Calculated properties

compound; method; result
cubic GaSb(111)A/rhombohedral MoS2(0001) stack; r²SCAN+rVV10 with HSE06 band edges; "hole barrier from GaSb into MoS2 1.03 eV; electron barrier from MoS2 into GaSb 0.24 eV"
LaNi3 on an AlN(0001) substrate; r²SCAN; specific interfacial energy 1.37 J/m²